Calculated properties

compound & symmetry & functional & remark & result \\
\hline
LaScNi2Ga2 & P-3m1 & HSE06 & - & volume 18.4 Å³/atom \\
Mo3Ir & Pm-3n & BEEF-vdW & - & density of states within about 0.2 eV of the Fermi level 1.269 states/eV per atom \\
HfN$_4$Ti$_2$V & P3m1 & revTPSS & - & energy of formation -1.51 eV/atom \\
SbSc$_2$Te & R$\bar{3}$m & r²SCAN & - & resistivity times mean free path, ρλ (in the basal plane) 16.19 10⁻¹⁶ Ω m²; resistivity times mean free path, ρλ (along c) 19.14 10⁻¹⁶ Ω m² \\
MgS & R3m & HSE06 & - & calculated band gap 4.53 eV \\
Cu$_4$HfY & P4/mmm & mBEEF & doubtful: it includes the strain energy of another functional's geometry & energy of formation -0.17 eV/atom \\
CoPdZn$_{10}$ & C2/m & PET-OMat-S (machine-learned potential) & - & shear modulus (Hill average) 28.24 GPa; Young's modulus (Hill average) 77.24 GPa; Poisson's ratio (Hill average) 0.368; longitudinal speed of sound in a polycrystal 4.095 km/s; transverse speed of sound in a polycrystal 1.874 km/s; elastic Debye temperature 260.3 K \\
RbMg4PAs2 & P4/mmm & GW (G0W0@HSE06) & - & calculated smallest direct gap 2.278 eV \\